DFT results

With DFT-PBEsol, we obtain for Ga<sub>4</sub>InNaSe<sub>8</sub> [No. 111] a shear modulus (Hill average) of 7.92 GPa, a Young's modulus (Hill average) of 21.70 GPa, an elastic constant C11 of 50.23 GPa, an elastic constant C12 of 39.56 GPa and an elastic constant C13 of 15.38 GPa.

With PET-OMAD-S (machine-learned potential), we obtain for Ti<sub>4</sub>C<sub>3</sub>Sb [No. 166] a volume of 12.2 Å³/atom.